First-principles data

Within HSE06 + spin-orbit coupling, free carriers (electrons) in AuCuTeSe<sub>3</sub> [P2<sub>1</sub>/m] is found to have a thermoelectric power at 900 K and a carrier density of 1e+21 cm⁻³ of -69 μV K⁻¹.
Within HSE06 + spin-orbit coupling, p-type transport in BiCoZr [F-43m] is found to have a thermoelectric power at 900 K and a carrier density of 1e+18 cm⁻³ of 714 μV K⁻¹, a thermoelectric power at 900 K and a carrier density of 1e+19 cm⁻³ of 555 μV K⁻¹, a thermoelectric power at 900 K and a carrier density of 1e+20 cm⁻³ of 363 μV K⁻¹ and a thermoelectric power at 900 K and a carrier density of 1e+21 cm⁻³ of 204 μV K⁻¹.
Within r2SCAN + spin-orbit coupling, p-type transport in orthorhombic bismuth selenide (remark: The undoped crystal's own electrons and holes change the coefficient by 10 μV/K or more up to 10¹⁸ per cm³ at 600 K and up to 10¹⁹ at 900 K, and the second set's often at heavier doping and lower temperature too. Those values, of which some even have their sign reversed, hang on the gap, and on giving electrons and holes the same relaxation time. r2SCAN usually makes a gap too narrow. HSE06 gives these bands a gap of 0.99 eV) is found to have a thermoelectric power at 900 K and a carrier density of 1e+18 cm⁻³ of -60 μV K⁻¹.
Electrons in Ba5Nb2O10 [Cmc21] was studied in HSE06 + spin-orbit coupling, where its thermoelectric power at 900 K and a carrier density of 1e+18 cm⁻³ equals -657 μV K⁻¹, its thermoelectric power at 900 K and a carrier density of 1e+19 cm⁻³ equals -460 μV K⁻¹, its thermoelectric power at 900 K and a carrier density of 1e+20 cm⁻³ equals -266 μV K⁻¹ and its thermoelectric power at 900 K and a carrier density of 1e+21 cm⁻³ equals -96 μV K⁻¹.
Free carriers (electrons) in sulvanite VCu<sub>3</sub>S<sub>4</sub> [P-43m] was studied in HSE06 + spin-orbit coupling, where its thermoelectric power at 900 K and a carrier density of 1e+18 cm⁻³ equals -821 μV K⁻¹, its thermoelectric power at 900 K and a carrier density of 1e+19 cm⁻³ equals -622 μV K⁻¹, its thermoelectric power at 900 K and a carrier density of 1e+20 cm⁻³ equals -425 μV K⁻¹ and its thermoelectric power at 900 K and a carrier density of 1e+21 cm⁻³ equals -232 μV K⁻¹.
P-type transport in silver(III) oxide [Fdd2] was studied in HSE06 + spin-orbit coupling, where its thermoelectric power at 900 K and a carrier density of 1e+18 cm⁻³ equals 832 μV K⁻¹, its thermoelectric power at 900 K and a carrier density of 1e+19 cm⁻³ equals 636 μV K⁻¹, its thermoelectric power at 900 K and a carrier density of 1e+20 cm⁻³ equals 438 μV K⁻¹ and its thermoelectric power at 900 K and a carrier density of 1e+21 cm⁻³ equals 248 μV K⁻¹.
Within HSE06 + spin-orbit coupling, p-type transport in Ga<sub>2</sub>Ba<sub>3</sub>Sb<sub>4</sub> [C2/m] is found to have a thermoelectric power at 900 K and a carrier density of 1e+18 cm⁻³ of 0 μV K⁻¹, a thermoelectric power at 900 K and a carrier density of 1e+19 cm⁻³ of 1 μV K⁻¹ and a thermoelectric power at 900 K and a carrier density of 1e+20 cm⁻³ of 8 μV K⁻¹.
Free carriers (electrons) in NiGeS<sub>3</sub> [C2/m] was studied in HSE06 + spin-orbit coupling, where its thermoelectric power at 900 K and a carrier density of 1e+18 cm⁻³ equals -738 μV K⁻¹, its thermoelectric power at 900 K and a carrier density of 1e+19 cm⁻³ equals -540 μV K⁻¹, its thermoelectric power at 900 K and a carrier density of 1e+20 cm⁻³ equals -346 μV K⁻¹ and its thermoelectric power at 900 K and a carrier density of 1e+21 cm⁻³ equals -176 μV K⁻¹.